## HfPt2S6 [No. 12]
r²SCAN+rVV10 results
D_calc: 6.77 g/cm^3
cohesive energy Ec: 5.01 eV atom⁻¹

## Sb4Se5S [P21/m]
r²SCAN+rVV10 results
shear modulus: 14 GPa
Young's modulus: 35 GPa